celestine (strontium sulfate) (Pnma) by r2SCANh → ion-clamped dielectric constant 2.62